Calculated properties

| Compound | Symmetry | Case | Functional | Remark | E_surf [J/m²] |
|---|---|---|---|---|---|
| PrPt3Cu2 | P6/mmm | (21-31) surface | DFT-r2SCAN | - | 1.64 |
| cubic Al16 Rh7 Sc6(331) | Fm3̄m | - | r2SCAN+rVV10 | - | 1.94 |
| Mo2AlGe3 | P3212 | (11-20) surface | DFT-r2SCAN | - | 1.84 |
| CaGa2O4 | P21 | (10-1) surface | DFT-r2SCAN | - | 1.07 |
| monoclinic Cu3 Li4 Ni3 O16 Te2(010) | C2 | - | DFT-r2SCAN | may be polar | 1.31 |
| rhombohedral Hf7 N1(213̄1) | R3̄ | - | DFT-r2SCAN | - | 1.92 |
| tetragonal Al2 Ba1 Te4(100) | P4/nbm | - | r2SCAN+rVV10 | - | 0.32 |
| hexagonal In1 N3 Zr4(101̄2) | P6₃/mmc | - | DFT-r2SCAN | - | 1.94 |
| triclinic Ge2 Pd13(023) | P1̄ | - | RPBE | - | 1.00 |
| rhombohedral Hf1 S32 Sn15(112̄0) | R3̄m | - | DFT-r2SCAN | - | 0.43 |
| orthorhombic Cd4 Pd1 Sr1(101) | Pmma | - | DFT-r2SCAN | - | 0.79 |
| monoclinic O1 Sc3 Zr1(201) | Cm | - | DFT-r2SCAN | - | 1.46 |
| MnZrO3 | R3c | (11-20) surface | DFT-r2SCAN | - | 1.46 |
| monoclinic S1 Sb1(111̄) | P2₁/c | - | r2SCAN+rVV10 | - | 0.17 |
| Ti4MoIr3 | I4/mmm | (104) surface | DFT-r2SCAN | - | 2.69 |
| orthorhombic Be1 Co5 Fe2(041) | Pbam | - | DFT-r2SCAN | - | 2.33 |
| monoclinic B2 Ni5(113̄) | C2/c | no spin | RPBE | - | 2.17 |
| Ni5SiB | P4/mmm | (102) surface | DFT-r2SCAN | - | 2.51 |
| Pd3S4 | Fd-3m | (110) surface | RPBE | - | 0.43 |
| tetragonal Sb2 Sc1 Zr3(001) | I4mm | - | DFT-r2SCAN | - | 1.07 |
| orthorhombic Ac1 Ga4 Ir2(100) | Pnma | - | DFT-r2SCAN | - | 1.26 |
| hexagonal Hf3 In1 N2(202̄1) | P6₃/mmc | - | DFT-r2SCAN | - | 1.72 |
| tetragonal Mn11 Pd21(001) | P4/mmm | - | DFT-r2SCAN | - | 1.70 |
| rhombohedral Os1 Ta4(011̄2) | R3̄m | - | DFT-r2SCAN | - | 2.98 |
| tetragonal As4 Ga2 Mg1 Sn1(102) | I4̄ | - | r2SCAN+rVV10 | - | 0.80 |
| monoclinic Au1 Sb1 Te1(201) | C2/m | - | r2SCAN+rVV10 | - | 0.35 |
| hexagonal epsilon-niobium nitride(101̄1) | - | - | DFT-r2SCAN | - | 1.59 |
| orthorhombic Mo5 Ta7(061) | Cmmm | - | DFT-r2SCAN | - | 2.81 |
| LiCu3 | I4/mmm | (213) surface | DFT-r2SCAN | - | 1.32 |
| NbCuSi | P4/nmm | (111) surface | DFT-r2SCAN | - | 1.95 |
| tetragonal Fe5 Pt3(104) | P4/mmm | - | DFT-r2SCAN | - | 1.92 |
| GaSb | P4/nmm | (001) surface | r2SCAN+rVV10 | - | 0.23 |